Simulation summary

## W2Mo3S5Se5 (Cm), sheet, 2 layers
rVV10 results
remark: doubtful
E_vac − E_CBM: 4.39 eV